| formula | space group | method | wavelength of the reflectance dip [nm] | dip reflectance [%] |
|---|---|---|---|---|
| Ti$_2$AsTe$_2$ | R$\bar{3}$m, No. 166 | r²SCAN+rVV10 | 570 | 42 |
| Cu$_2$GeTe$_2$S | Imm2, No. 44 | r2SCAN | 550 | 25 |
| Ba6AsSe2Cl3 | C2/m | r²SCAN+rVV10 | 740 | 1 |
| ordered RuGa$_{0.25}$Al$_{0.75}$ | Pmmm, No. 47 | r2SCAN | 550 | 22 |
| monoclinic Ca2GeRhSn | No. 12 | r2SCAN | 650 | 42 |
| Fe$_5$Co$_2$ | I4/mmm, No. 139 | r2SCAN | 440 | 51 |
| BaCu$_2$Si | Pmmn, No. 59 | r2SCAN | 400 | 37 |
| YRh$_2$Ga | R$\bar{3}$m, No. 166 | r2SCAN | 700 | 59 |